Simulation summary

Task: estimate the DFT (r2SCAN) result for Zn2GaAl3O8 (R-3m).
Answer: net magnetic moment 0.0 μB/atom